Computed values

ferroelectric Pca2_1 Hf$_{0.5}$Zr$_{0.5}$O$_2$(001) film sandwiched between Ti-terminated TiN(111) electrodes under short-circuit conditions, 8 cation planes thick, ordered alloy, rock-salt TiN strained to fit the film, abrupt single-domain model, polarization counted from cubic fluorite, with 1/2 N added for each outermost cation at its top interface, polarized toward the top interface, at the interface that the polarization points away from by r2SCAN+rVV10 (remark: not checked against measurements) -> number of contacts from film Hf to electrode Ti, normalized by interface area 12.6 per nm², minimum Hf(film)–Ti(electrode) interatomic distance d$_{min}$ 2.92 Å, mean separation of film Hf and electrode Ti atoms in contact across the interface 3.39 Å